With optB86b-vdW on r2SCAN geometries, we obtain for Sn migration by the interstitial mechanism in NbSi2 (P6222) (remark: not checked against measurements) a migration energy along [001] of 2.15 eV, a migration barrier in all three dimensions of 2.47 eV and a transition-state solution energy of Sn, highest saddle, vs. elemental bulk Sn of 6.54 eV.

With optB86b-vdW on r2SCAN geometries, we obtain for vacancy-mediated Y diffusion in RuTi (No. 221) (substituting for Ti, as a complex with a vacant Ti site) (remark: not checked against measurements; an upper bound; activation energies built on it missed their lab check) a migration barrier in all three dimensions of 2.56 eV and an E_saddle,max (solute hops) − E_min (solute–vacancy pair) of 1.69 eV.

Calculations on Ta hopping between interstitial positions in rhodium silicide (No. 62) (cell setting with b < a < c) with optB86b-vdW on r2SCAN geometries (remark: not checked against measurements) yield a migration energy along [010] of 1.15 eV, a migration barrier in all three dimensions of 1.59 eV, a transition-state solution energy of Ta, highest saddle, vs. elemental bulk Ta of 4.76 eV, a true interstitial energy above the ground-state configuration on a host lattice site of 0.61 eV and a migration barrier for purely interstitial diffusion, without occupying a host lattice site of 0.57 eV.

Calculations on diffusion of the Si self-interstitial along the coincidence interface of C54 TiSi2(001) with N-terminated wurtzite AlN(000-1) (matched at 4:9 surface cells, rotated by 0.1°, AlN strained by 2.5% and 1.9%, with a the shortest axis and c the longest) with DFT (r2SCAN) (remark: this method missed its lab check; an idealized interface) yield a migration barrier along [110] of 1.63 eV, an in-plane diffusion barrier normal to [110] of 1.63 eV, a lowest activation energy for migration along the boundary minus that in the bulk of 1.57 eV and a migration barrier in the easiest direction minus the bulk's, plus the segregation energy of -1.37 eV.

Calculations on Cr migration by the interstitial mechanism in TaN (P-62m) with optB86b-vdW on r2SCAN geometries (remark: not checked against measurements; a lower path may be missing) yield a migration energy along [001] of 1.16 eV and a migration barrier in all three dimensions of 1.38 eV.

With RPBE, we obtain for Nb migration by the vacancy mechanism in W (Im-3m) (path: the lowest for long-range travel, on W's site, paired with a vacancy of W) a migration barrier Em of 1.64 eV.

With PBEsol on r2SCAN geometries, we obtain for Fe migration by the vacancy mechanism in HfC (Fm-3m) (on Hf's site, paired with a vacancy of Hf) (remark: not checked against measurements; a lower path may be missing; activation energies built on it missed their lab check) a migration barrier in all three dimensions of 4.34 eV and an E_saddle,max (solute hops) − E_min (solute–vacancy pair) of 4.34 eV.

With optB86b-vdW on r2SCAN geometries, we obtain for vacancy-mediated Ge diffusion in trimolybdenum silicide (No. 223) (substituting for Mo, as a complex with a vacant Mo site) (remark: not checked against measurements; an upper bound; activation energies built on it missed their lab check) a migration barrier in all three dimensions of 2.13 eV and an E_saddle,max (solute hops) − E_min (solute–vacancy pair) of 0.73 eV.

With optB86b-vdW on r2SCAN geometries, we obtain for vacancy-mediated Cr diffusion in platinum dialuminide (No. 225) (substituting for Al, as a complex with a vacant Al site) (remark: not checked against measurements; activation energies built on it missed their lab check) a migration barrier in all three dimensions of 0.90 eV and an E_saddle,max (solute hops) − E_min (solute–vacancy pair) of 0.78 eV.

Calculations on diffusion of the Al self-interstitial along the coincidence interface of RuAl(110) with O-terminated α-quartz SiO2(0001) (10:6 surface unit cells, twist angle 0°, in-plane strain in SiO₂ of 1.1% and -1%) with DFT-PBEsol (remark: the same calculation in r2SCAN missed its lab check; an idealized interface; not relaxed in its magnetic state; the interface was relaxed in a higher electronic state) yield a migration barrier along [001] of 1.89 eV and a migration barrier along [11̄0] of 1.72 eV.

Calculations on diffusion of the interstitial H along the coincidence interface of C54 TiSi2(001) with Ru(0001) (matched at 1:3 surface cells, rotated by 29.9°, Ru strained by 2% and 1.4%, with a the shortest axis and c the longest) with DFT (r2SCAN) (remark: this method missed its lab check; an idealized interface; the defect probably lies lower away from the interface) yield a migration barrier along [110] of 0.40 eV, an in-plane diffusion barrier normal to [110] of 0.40 eV, a lowest activation energy for migration along the boundary minus that in the bulk of 0.01 eV and a migration barrier in the easiest direction minus the bulk's, plus the segregation energy of -0.10 eV.

Calculations on migration of the S_C–V_C pair in cubic diamond (carbon) (path: the lowest for long-range travel, charge 0) with hybrid DFT (HSE06) yield a migration barrier Em of 8.25 eV.

Calculations on Cd migration by the interstitial mechanism in V2AlC (P63/mmc) with RPBE on r2SCAN geometries (remark: not checked against measurements) yield a barrier to migration parallel to the (001) plane of 0.32 eV, an Em (3D), upper bound of 7.55 eV and a transition-state solution energy of Cd, highest saddle, vs. elemental bulk Cd of 4.88 eV.

With PBEsol on r2SCAN geometries, we obtain for In hopping between interstitial positions in titanium mononitride (No. 225) (remark: not checked against measurements) a migration barrier in all three dimensions of 1.43 eV, a transition-state solution energy of In, highest saddle, vs. elemental bulk In of 16.01 eV, a true interstitial energy above the ground-state configuration on a host lattice site of 1.01 eV and a migration barrier for purely interstitial diffusion, without occupying a host lattice site of 0.42 eV.

With DFT (r2SCAN), we obtain for K hopping between interstitial positions in bixbyite yttrium(III) oxide (path: the lowest for long-range travel, charge +1) (remark: not checked against measurements) a migration barrier Em of 1.59 eV, a migration volume (positive if pressure raises the barrier) of 5.2 Å³, a dE_m/dε for in-plane biaxial strain, (001) plane (ε > 0 in tension, min. over orientations) of -119 meV/%, a dE_m/dε for in-plane biaxial strain, (001) plane (ε > 0 in tension, max. over orientations) of -1 meV/%, a lowest (signed) strain coefficient of the migration energy among orientations, under uniaxial tension along [110] of -91 meV/% and a (∂Em/∂ε)_max over orientations, uniaxial stress along [110], tension positive of 66 meV/%.

Calculations on Sn hopping between interstitial positions in hafnium mononitride (No. 225) with DFT (r2SCAN) (remark: not checked against measurements) yield a migration barrier in all three dimensions of 3.20 eV, a transition-state solution energy of Sn, highest saddle, vs. elemental bulk Sn of 16.36 eV, a true interstitial energy above the ground-state configuration on a host lattice site of 2.82 eV and a migration barrier for purely interstitial diffusion, without occupying a host lattice site of 0.52 eV.

Calculations on the W adatom on the Si-terminated (101) surface of C11b WSi₂ (ideal bulk truncation, energetically most favorable termination) with DFT-PBEsol (remark: the same calculation in r2SCAN missed its lab check on pure metals' adatoms; this ideal face wouldn't be stable in equilibrium) yield a migration barrier along [010] of 0.94 eV.

With DFT-PBEsol, we obtain for vacancy-mediated diffusion of substitutional Ti paired with a vacancy on the Ru sublattice along the Σ3 (112)[11̄0] symmetric tilt boundary of CsCl-type RuAl (remark: not checked against measurements; the defect's lowest form includes an antisite, and might come apart) a migration barrier along [11̄0] of 2.89 eV and a migration barrier along [111̄] of 3.81 eV.

Calculations on Mo migration by the vacancy mechanism in Ru2Al3 (I4/mmm) (on Al's site, paired with a vacancy of Al) with DFT (r2SCAN) (remark: not checked against measurements; activation energies built on it missed their lab check) yield a barrier to migration parallel to the (001) plane of 1.18 eV, an Em (3D), upper bound of 3.99 eV and an E_saddle,max (solute hops) − E_min (solute–vacancy pair) of 1.18 eV.